First-principles data

With r2SCAN + Boltzmann transport with a constant relaxation time, we obtain for tetragonal Cu2YSi2 (I4/mmm) (r2SCAN structure) (remark: this method missed its lab check on Hall coefficients for a constant mean free path) an ordinary RH at 295 K (H ∥ a, low-field limit, negative if electron-like) of 1.84 ×10⁻¹⁰ m³/C, a 295 K low-field ordinary Hall coefficient (B along c, electrons negative, holes positive) of 0.899 ×10⁻¹⁰ m³/C and an orientationally averaged weak-field ordinary Hall coefficient at 295 K of 1.53 ×10⁻¹⁰ m³/C.
Calculations on D0a Pt3Nb (r2SCAN structure, axes a < c < b) with r2SCAN + Boltzmann transport with a constant relaxation time (remark: this method missed its lab check on Hall coefficients for a constant mean free path; so anisotropic that a polycrystal's value can lie far from the mean) yield an ordinary RH at 295 K (H ∥ a, low-field limit, negative if electron-like) of 7.64 ×10⁻¹⁰ m³/C, a low-field Hall coefficient R0 for H ∥ b at T = 295 K of 6.18 ×10⁻¹⁰ m³/C, a 295 K low-field ordinary Hall coefficient (B along c, electrons negative, holes positive) of 3.54 ×10⁻¹⁰ m³/C and an orientationally averaged weak-field ordinary Hall coefficient at 295 K of 5.79 ×10⁻¹⁰ m³/C.
With r2SCAN + Boltzmann transport with a constant mean free path, we obtain for tetragonal IrLaSi3 (I4mm) (r2SCAN structure) (remark: this method missed its lab check; the bands' parts of the mean Hall coefficient nearly cancel, so unequal scattering could change even its sign) an ordinary RH at 295 K (H ∥ a, low-field limit, negative if electron-like) of 1.12 ×10⁻¹⁰ m³/C, a 295 K low-field ordinary Hall coefficient (B along c, electrons negative, holes positive) of 2.74 ×10⁻¹⁰ m³/C and an orientationally averaged weak-field ordinary Hall coefficient at 295 K of 1.66 ×10⁻¹⁰ m³/C.
With r2SCAN + Boltzmann transport with a constant mean free path, we obtain for NiAs-type scandium monotelluride (r2SCAN structure) (remark: this method missed its lab check; without dispersion, so weakly bound layers or chains may lie too far apart; so anisotropic that a polycrystal's value can lie far from the mean) an ordinary RH at 295 K (H ∥ a, low-field limit, negative if electron-like) of -2.46 ×10⁻¹⁰ m³/C, a 295 K low-field ordinary Hall coefficient (B along c, electrons negative, holes positive) of 10.6 ×10⁻¹⁰ m³/C and an orientationally averaged weak-field ordinary Hall coefficient at 295 K of 1.88 ×10⁻¹⁰ m³/C.
Calculations on 1H-CaAlSi (P-6m2) (r2SCAN structure) with r2SCAN + Boltzmann transport with a constant relaxation time (remark: this method missed its lab check on Hall coefficients for a constant mean free path; the mean Hall coefficient's sign depends on the scattering that is assumed) yield an ordinary RH at 295 K (H ∥ a, low-field limit, negative if electron-like) of 0.699 ×10⁻¹⁰ m³/C, a 295 K low-field ordinary Hall coefficient (B along c, electrons negative, holes positive) of 0.018 ×10⁻¹⁰ m³/C and an orientationally averaged weak-field ordinary Hall coefficient at 295 K of 0.472 ×10⁻¹⁰ m³/C.
With PBEsol + Boltzmann transport with a constant relaxation time, we obtain for 1T'-TaTe2 (C2/m) (r2SCAN structure, axes b < c < a) (remark: the same calculation in r2SCAN missed its lab check on Hall coefficients for a constant mean free path; without dispersion, so weakly bound layers or chains may lie too far apart; so anisotropic that a polycrystal's value can lie far from the mean) an orientationally averaged weak-field ordinary Hall coefficient at 295 K of -3.09 ×10⁻¹⁰ m³/C.
Calculations on tetragonal CoLaSi3 (I4mm) (r2SCAN structure) with HSE06 + Boltzmann transport with a constant relaxation time (remark: the same calculation in r2SCAN missed its lab check on Hall coefficients for a constant mean free path) yield an ordinary RH at 295 K (H ∥ a, low-field limit, negative if electron-like) of 0.248 ×10⁻¹⁰ m³/C, a 295 K low-field ordinary Hall coefficient (B along c, electrons negative, holes positive) of -0.415 ×10⁻¹⁰ m³/C and an orientationally averaged weak-field ordinary Hall coefficient at 295 K of 0.027 ×10⁻¹⁰ m³/C.
Calculations on orthorhombic NiScGe (Pnma) (r2SCAN structure, axes b < a < c) with r2SCAN with spin–orbit coupling + Boltzmann transport with a constant mean free path (remark: the same calculation in r2SCAN missed its lab check; so anisotropic that a polycrystal's value can lie far from the mean) yield an ordinary RH at 295 K (H ∥ a, low-field limit, negative if electron-like) of 3.69 ×10⁻¹⁰ m³/C, a low-field Hall coefficient R0 for H ∥ b at T = 295 K of 2.94 ×10⁻¹⁰ m³/C, a 295 K low-field ordinary Hall coefficient (B along c, electrons negative, holes positive) of 2.03 ×10⁻¹⁰ m³/C and an orientationally averaged weak-field ordinary Hall coefficient at 295 K of 2.88 ×10⁻¹⁰ m³/C.
With HSE06 + Boltzmann transport with a constant relaxation time, we obtain for BaPt4Ge12 (Im-3) (r2SCAN structure) (remark: the same calculation in r2SCAN missed its lab check on Hall coefficients for a constant mean free path) an ordinary Hall coefficient for ωcτ ≪ 1 at 295 K (RH < 0 for electrons) of 3.75 ×10⁻¹⁰ m³/C.
Calculations on orthorhombic In4NiCa (Cmcm) (r2SCAN structure, axes a < c < b) with PBEsol + Boltzmann transport with a constant relaxation time (remark: the same calculation in r2SCAN missed its lab check on Hall coefficients for a constant mean free path) yield an ordinary RH at 295 K (H ∥ a, low-field limit, negative if electron-like) of 0.593 ×10⁻¹⁰ m³/C, a low-field Hall coefficient R0 for H ∥ b at T = 295 K of 0.527 ×10⁻¹⁰ m³/C, a 295 K low-field ordinary Hall coefficient (B along c, electrons negative, holes positive) of 2.86 ×10⁻¹⁰ m³/C and an orientationally averaged weak-field ordinary Hall coefficient at 295 K of 1.33 ×10⁻¹⁰ m³/C.
Calculations on tetragonal Tl2Pt (I4/mcm) (r2SCAN structure) with PBEsol + Boltzmann transport with a constant mean free path (remark: the same calculation in r2SCAN missed its lab check; a component's sign depends on the scattering that is assumed) yield an ordinary RH at 295 K (H ∥ a, low-field limit, negative if electron-like) of -2.68 ×10⁻¹⁰ m³/C, a 295 K low-field ordinary Hall coefficient (B along c, electrons negative, holes positive) of -5.77 ×10⁻¹⁰ m³/C and an orientationally averaged weak-field ordinary Hall coefficient at 295 K of -3.71 ×10⁻¹⁰ m³/C.
Calculations on tetragonal In3Ir (P4_2/mnm) (r2SCAN structure) with HSE06 + Boltzmann transport with a constant relaxation time (remark: the same calculation in r2SCAN missed its lab check on Hall coefficients for a constant mean free path; the mean Hall coefficient's sign depends on the scattering that is assumed) yield an ordinary RH at 295 K (H ∥ a, low-field limit, negative if electron-like) of 3.04 ×10⁻¹⁰ m³/C, a 295 K low-field ordinary Hall coefficient (B along c, electrons negative, holes positive) of -21.0 ×10⁻¹⁰ m³/C and an orientationally averaged weak-field ordinary Hall coefficient at 295 K of -4.98 ×10⁻¹⁰ m³/C.